DFT results

* reaction Ru(Me-amd)2(CO)2* → Ru(Me-amd)(CO)2* + Me-amd* on Ru(0001) precovered with 5.0 H per nm², 1.59 nm² cell, Me-amd: N,N'-dimethylacetamidinate: rev-vdW-DF2 (remark: the search may have missed a lower arrangement of the layer) breaking Ru-N bond distance at the TS 2.91 Å